First-principles data

| Formula | Case | Theory | Remark | Result |
|---|---|---|---|---|
| metathesis reaction Rh(CH2CHCH2)3 + AlH3 → RhH(CH2CHCH2)2 + AlH2(CH2CHCH2) in the gas phase | - | ωB97M-V//ωB97X-D3(BJ) | not checked against measurements; one step's saddle wasn't found in DFT | TS enthalpy at 298 K relative to separated reactants (singlet pathway, step 1 of 2) -10.4 kJ/mol |
| Si adatom on CaSi(001) (CrB-type, Ca/Si-terminated) | unreconstructed surface | PBEsol + transition-state theory with r2SCAN vibrations | the same calculation in r2SCAN missed its lab check on pure metals' adatoms; a lower path may exist; this ideal face wouldn't be stable in equilibrium | log10 of the surface-defect hopping diffusivity in cm²/s at 300 °C, transverse to [100] -15.6 |
| amorphous SiO2 with 4.1 OH per nm² | band of the bend of OH bonded to Si (mixed with the rock of CH3 bonded to N; the higher in wavenumber of 2 such; one mode per cell) at the reacting site after the step O-H* + SiMe3(NMe2) → O-SiMe2(NMe2)* + CH4, 1.5 nm² cell | rev-vdW-DF2 | not checked against measurements; one small patch, and a learned potential made the glass; the product may have lower forms | IIR per cell (E ⊥ surface) 19 km/mol |
| H_i close to the Si(001)–Si3N4 boundary | 0.3 Å into the Si from interface 2, bonded to 1 N at charge +1, bonded to 1 N at charge -1 | HSE06 | one site in one model | integrated spin density in charge state +1 0.00 Bohr magnetons; shortest bond length of the H atom, to N, charge state +1 1.027 Å; net atomic charge on the H atom from IAO population analysis, charge state +1 0.31 e |
| amorphous 1:1:4 indium-gallium-zinc oxide | O atom (bonded to 1 In and 2 Zn; to 1 In and 3 Zn without the defect; 3.92 Å from the defect) at an O vacancy (charge +2; the missing O was bonded to 2 In, 1 Ga and 1 Zn; nearest metals In at 1.9 Å, Zn at 2.0 Å, Ga at 2.4 Å, In at 2.6 Å and Zn at 3.2 Å) | HSE06 on r2SCAN geometries | such values missed their lab check; a learned potential made the glass | ¹⁷O quadrupolar coupling constant C_Q 5.15 MHz |
| amorphous InGaO_x (In/Ga = 2/1) | In atom (with a share of the trapped electrons; neighbours O at 2.19, 2.30, 2.31, 2.38 and 2.53 Å; nearest metal In at 3.03 Å; 1.86 Å from the defect) at an O vacancy (charge 0; the missing O was bonded to 4 In; nearest metals In at 1.9 Å, In at 2.1 Å, In at 2.2 Å, In at 2.6 Å and In at 3.6 Å) | r2SCAN ΔSCF | not checked against measurements; a learned potential made the glass; it may ionize in a larger cell | In 3d core-level shift (CLS) from the mean In binding energy in the pristine film -0.42 eV |
| surface reaction CCHCHCHCCH2CH2CHO(ads) + O(ads) → CCHCHCHCCH2CH2CO(ads) + OH(ads) on Rh(111) | - | RPBE//rev-vdW-DF2 | not checked against measurements | energy change of the surface reaction, each species adsorbed on its own -0.46 eV |
| second intermediate in the aqueous cleavage of the Zr-O bond of ZrF3-OZr(OH)3 (a cluster model of ZrO2) by H2O2 (keeping its O-O bond) | 3 further explicit waters, etchant at 1 mol/L, a path on which the metal first binds the new group; at this point: with the bond whole and a new group other than water on the metal | ωB97M-V/SMD//B3LYP-D4 | - | Wiberg bond index of the Zr–O bond to the leaving group 0.48; charge of the central Zr in Knizia's intrinsic atomic orbital scheme 1.90 e; leaving-oxygen IAO charge -0.83 e |
| a-InGaZnO4 (cooling rate 3 K/ps) | O atom (bonded to 1 Ga and 2 Zn; 3.32 Å from the defect) at an O vacancy (charge 0; the missing O was bonded to 2 In and 1 Ga; nearest metals Ga at 1.5 Å, In at 1.8 Å, In at 2.4 Å, Zn at 3.2 Å and Zn at 3.2 Å) | HSE06 on r2SCAN geometries | such values missed their lab check; a learned potential made the glass | ¹⁷O quadrupolar coupling constant C_Q 3.82 MHz |
| amorphous SiCN:H dielectric whose H atomic fraction is 39% (represented by Si36N22C28H54) | one CO molecule, at the limiting constriction of one cell, ringed by 13 Si, 10 C and 3 N atoms, centre 1.81 Å from the nearest atom of the unperturbed matrix, nearest contact O–H at 2.27 Å | rev-vdW-DF2 on r2SCAN+rVV10 geometries | not checked against measurements; the glass is a bond-switching model; for the intact gas, which may also react with the glass | Ea for permeation (highest transition state on the easiest route through the glass vs. the free gas) 0.52 eV; diffusion barrier (highest point on the lowest-barrier path through the glass, relative to the lowest-energy site) 0.81 eV |
| tetragonal KNbO3 with a 180° domain wall parallel to (100) | at -2% biaxial strain perpendicular to the polar axis | HSE06 on r2SCAN+rVV10 geometries | not checked against measurements; the path didn't fully converge; may not be converged with the cell's length | areal energy barrier for rigid domain-wall motion by one step 210.8 mJ/m² |
| the aqueous cleavage of the Ge-O bond of GeH(GeH3)2-OH (a cluster model of germanium) by H3PO4 | 3 further explicit waters, etchant at 1 mol/L, associative path | ωB97M-V/C-PCM//B3LYP-D4 | this method missed its lab check; no saddle was found, so a constrained structure stands in for it | Gibbs free energy of the first transition state (Ge-O bond formation) relative to the separated reactants at 25 °C 65.4 kJ/mol; ΔG of TS2 vs. separated reactants (Ge–O cleavage, 25 °C) 21.6 kJ/mol |